DFT results

Be1 Te4 Zn3 (P-4m2), +2.4% equibiaxial strain in (100) by r2SCAN → wavenumber of the lowest-lying optical phonon at the Brillouin zone centre (negative if imaginary) 51.35 1/cm, relative permittivity ε_r (electronic contribution, averaged over directions) 7.632, isotropically averaged refractive index n(λ → ∞) 2.763